DFT results

When tetrakis(dimethylamido)hafnium adsorbed on a full inhibitor layer of aniline (bound by aniline → C6H6N* + H*; 1.4 per nm²) on dried amorphous SiO2, with strained, exposed Si and 1.4 free OH per nm² (1.45 nm² cell, gas at 10 Pa) is calculated with transition-state theory on rev-vdW-DF2//r2SCAN+rVV10 (remark: not checked against measurements; one patch of a glass that a learned potential made; the slab has a lower form; with estimated vibrations), the log10 of the equilibrium fractional coverage of the molecular (non-dissociated) precursor state at 250 °C, ignoring its reactions is -3.7.
We ran transition-state theory on r2SCAN+rVV10 on the reaction O-H* + HfCpCl3 → O-HfCl3* + CpH (HfCpCl3 = trichloro(cyclopentadienyl)hafnium) at a full inhibitor layer of acetylacetone (enol) (bound by Hacac + OH* → C5H7O2* + H2O; 3.3 per nm²), less one molecule per cell, on amorphous HfO2 film surface with an areal OH density of 6.7/nm² (1.19 nm² periodic slab, gas held at 10 Pa) (remark: not checked against measurements; one patch of a glass that a learned potential made; with estimated vibrations) and found that its log10(A / s⁻¹) for the reaction from the adsorbed state at 250 °C is 12.0 and its decadic logarithm of the rate coefficient in s⁻¹ for reaction out of the adsorbed state at 250 °C is 0.0.
We ran rev-vdW-DF2//r2SCAN+rVV10 on the reaction [C4H9S]* + Mo(PhEt)2 → [C4H9S]Mo(PhEt)* + PhEt (Mo(PhEt)2 = bis(ethylbenzene)molybdenum) at a full inhibitor layer of butanethiol (bound by BuSH → C4H9S* + ½ H2; 6.1 per nm²), less one molecule per cell, on W(110) (clean surface) (1.48 nm² supercell) (remark: not checked against measurements; from a constrained structure, not a true saddle; the reference layer relaxed to a lower form) and found that its ΔE‡ (from the adsorbed state) is 5.67 eV.
When the reaction HfCp(NMe2)3 → Hf(C5H5)(NMe2)2* + NMe2* (HfCp(NMe2)3 = (cyclopentadienyl)tris(dimethylamido)hafnium) on Cu(100) (clean surface) (1.01 nm² supercell) is calculated with rev-vdW-DF2//r2SCAN+rVV10 (remark: r2SCAN+rVV10 missed its lab check on barriers; crowded by its periodic images), the transition-state level, with the zero of energy at the separated reactants is -0.48 eV.
We ran rev-vdW-DF2//r2SCAN+rVV10 on the reaction N-H* + MoCl5 → N-MoCl4* + HCl on θ-TaN(0001) terminated by a full layer of NH at the next N sites (0.89 nm² supercell) (remark: not checked against measurements; its electronic state is in doubt) and found that its ΔE_rxn (separated reactants → separated products) is -1.69 eV.
When triisobutylaluminium adsorbed on a full inhibitor layer of aniline (bound by aniline → C6H6N* + ½ H2; 1.9 per nm²) on Ru(0001) (clean surface) (1.57 nm² periodic slab, gas held at 10 Pa) is calculated with transition-state theory on optB88-vdW//r2SCAN+rVV10 (remark: not checked against measurements; with estimated vibrations), the log10 of the equilibrium fractional coverage of the molecular (non-dissociated) precursor state at 250 °C, ignoring its reactions is 0.0.
We ran r2SCAN+rVV10 on the reaction [C6H6N]* + HfCl4 → Cl* + [C6H6N]HfCl3* at a full inhibitor layer of aniline (bound by aniline → C6H6N* + ½ H2; 3.9 per nm²) on Mo(110), with half a layer of O in threefold hollows (2×1) (1.82 nm² cell) (remark: not checked against measurements; the top may be a constrained point on the way into the layer) and found that its transition-state level, with the zero of energy at the separated reactants is 0.74 eV.
When the reaction Co(C5H5)* + H2 → CoH(C5H5)* + H* (with that H on an atom that held the fragment) on amorphous Si3N4 with 4.3 NH2 and 4.3 NH per nm², carrying the product of N-H* + CoCp2 → N-Co(C5H5)* + CpH (1.16 nm² cell) is calculated with optB88-vdW//r2SCAN+rVV10 (remark: not checked against measurements; its edge-sharing tetrahedra may be unusually reactive; one patch of a glass that a learned potential made; the precursor's own reaction is doubtful; the reference surface relaxed to a lower form; the slab has a lower form), the transition-state level, with the zero of energy at the separated reactants is 0.54 eV and the ΔE, separated reactants → adsorbed products, annealed surface is -0.48 eV.
We ran transition-state theory on optB88-vdW//r2SCAN+rVV10 on the reaction RuCpEt(CO)2 → Ru(C5H5)(CO)2* + Et* (RuCpEt(CO)2 = dicarbonyl(cyclopentadienyl)(ethyl)ruthenium) at a full inhibitor layer of acetylacetone (enol) (bound by Hacac → C5H7O2* + ½ H2; 3.4 per nm²) on bare TiN(100) surface (1.78 nm² periodic slab, gas held at 10 Pa) (remark: not checked against measurements; from a constrained structure, not a true saddle; its electronic state is in doubt; the final products' energy is unknown; with estimated vibrations) and found that its log₁₀ of the net reaction rate per surface site (s⁻¹) at 150 °C, side reactions ignored is -53.0, its log₁₀ of the net reaction rate per surface site (s⁻¹) at 250 °C, side reactions ignored is -42.9 and its log₁₀ of the net reaction rate per surface site (s⁻¹) at 350 °C, side reactions ignored is -36.1.
We ran transition-state theory on HSE06-D3(BJ)//r2SCAN+rVV10 on the reaction O-H* + Hf(MeCp)2Me2 → O-Hf(MeCp)Me2* + MeCpH (Hf(MeCp)2Me2 = dimethylbis(methylcyclopentadienyl)hafnium) on amorphous MoO3 with 4.1 OH/nm² (model of the native oxide on Mo) (1.46 nm² periodic slab, gas held at 10 Pa) (remark: r2SCAN+rVV10 missed its lab check on sticking probabilities; an upper limit; from a constrained structure, not a true saddle; one patch of a glass that a learned potential made; with estimated vibrations) and found that its decadic logarithm of the rate coefficient in s⁻¹ for reaction out of the adsorbed state at 250 °C is -0.3.
When the reaction [C4H10O3P]* + Ru(tmm)(CO)3 → [C4H10O3P]Ru(tmm)(CO)2* + CO (Ru(tmm)(CO)3 = tricarbonyl(trimethylenemethane)ruthenium) at a full inhibitor layer of butylphosphonic acid (bound by BuPO3H2 → PC4H10O3* + ½ H2; 5.4 per nm²) on Co(0001) (clean surface) (1.47 nm² periodic slab, gas held at 10 Pa) is calculated with transition-state theory on rev-vdW-DF2//r2SCAN+rVV10 (remark: not checked against measurements; a structure isn't fully relaxed; from a constrained structure, not a true saddle; with estimated vibrations), the decadic logarithm of the rate coefficient in s⁻¹ for reaction out of the adsorbed state at 250 °C is -53.8.